DFT results

- orthorhombic Bi6In2Sr5(100) (Pbam), outermost layer Bi (out of SrBi), subsurface Sr (out of SrBi2), In, Sr, Bi, SrBi, 2 Bi (out of SrBi2), Sr (out of SrBi) and In: r2SCAN+rVV10 work function Φ 3.33 eV
- rhombohedral ordered In0.5Al0.5Sb (R3m), vacant aluminum site: r2SCAN+rVV10 with HSE06 band edges (−1/0) acceptor level above the valence band 0.03 eV, (−1/0) acceptor level below the conduction band 1.13 eV, (−3/−1) transition level above the valence band 0.63 eV, (−3/−1) transition level below the conduction band 0.53 eV
- 2H-ZnS(10-10), outermost layer ZnS, subsurface ZnS, from the bulk band edges: r²SCAN EA 3.56 eV; vs experiment: ZnS (zincblende, F-43m): electron affinity 3.9 eV
- NiB4O7 (Cmcm), (010) surface, ending in O over 2 B (out of B2O4), Ni, 4 O (out of B2O4) and 2 O: r2SCAN+U local moment on the nickel atoms nearest the surface 1.70 Bohr magnetons
- orthorhombic Nb2MgO4(110) (Pbcm), outermost layer 2 Nb, subsurface 3 O, from the bulk band edges: r²SCAN valence band maximum below the vacuum level 4.21 eV
- orthorhombic KCa4B3O9 (Ama2), terbium-for-calcium substitution, 4a site (0, 0, 0.47), most favorable growth conditions for the defect: r2SCAN with HSE06 band edges formation energy ΔEf with the Fermi level at the center of the bandgap -0.66 eV
- alpha-PbO2-type MgF2, magnesium self-interstitial, at the allowed chemical potentials that minimize its formation energy: r2SCAN with HSE06 band edges (remark: further charges may be stable) formation energy E_f of the defect with charge +2 for a Fermi level at the top of the valence band -11.40 eV
- tetragonal AlMg2AgSe4 (I-42m), chromium-for-magnesium substitution: HSE (0/+1) donor level above the valence band 0.50 eV, (0/+1) donor level below the conduction band 2.41 eV, (−1/0) acceptor level above the valence band 2.42 eV, (−1/0) acceptor level below the conduction band 0.49 eV
- Hf7ZrO16 (P-1), Al on Zr's site, in the growth that favours it most: r2SCAN with HSE06 band edges formation energy ΔEf with the Fermi level at the center of the bandgap 0.97 eV
- α-PbO (P4/nmm), interstitial Pb, in the growth that favours it most: r2SCAN+rVV10 with HSE06 band edges (remark: further charges may be stable) formation energy ΔEf with the Fermi level at the center of the bandgap 3.28 eV
- orthorhombic GaNaK2P2(101) (Ibam), outermost layer P, subsurface K2NaGa, from the bulk band edges: HSE EA 1.51 eV
- orthorhombic InMg2SbN4 (Pmn21), vacant antimony site, chemical potential limit: equilibrium with host decomposition phases: r2SCAN with HSE06 band edges (remark: further charges may be stable) formation energy E_f of the defect with charge +3 for a Fermi level at the top of the valence band 0.93 eV, formation energy E_f of the defect with charge +2 for a Fermi level at the top of the valence band 1.90 eV, formation energy E_f of the defect with charge +1 for a Fermi level at the top of the valence band 3.19 eV, formation energy E_f of the defect with charge -1 for a Fermi level at the top of the valence band 7.82 eV